| compound | space group | functional | remark | result |
|---|---|---|---|---|
| BiSb₃In₄O₁₂ | Pm, no. 6 | r²SCAN | - | mean distance from Bi to its 3 nearest neighbours 2.200 Å; mean distance from Sb to its 3 nearest neighbours 2.041 Å |
| CaBiSbTiO₆ | R3, no. 146 | r²SCAN | doubtful: two programs disagree under PBEsol | mean distance from Bi to its 3 nearest neighbours 2.150 Å |